First-principles data

[r2SCAN+rVV10] Mo/o-Hf0.5Zr0.5O2/Mo stack in short circuit ((001)-oriented Pca2_1 film, (110)-oriented metal), 8 cation planes thick, ordered alloy, bcc Mo strained to fit the film, abrupt single-domain model, polarization counted from cubic fluorite, polarized from bottom to top, one added O atom between cation planes 1 and 2 from the bottom, one per 79 Å², neutral cell, planes counted from the interface the polarization points away from (remark: not checked against measurements; the defect may be spread over several sites): density of states at the Fermi level in cation plane 1 = 0.072 per eV per cation, density of states at the Fermi level in cation plane 2 = 0.0040 per eV per cation, density of states at the Fermi level in cation plane 3 = 0.00019 per eV per cation, density of states at the Fermi level in cation plane 4 = 1.8e-05 per eV per cation, density of states at the Fermi level in cation plane 5 = 4.6e-05 per eV per cation, density of states at the Fermi level in cation plane 6 = 0.00064 per eV per cation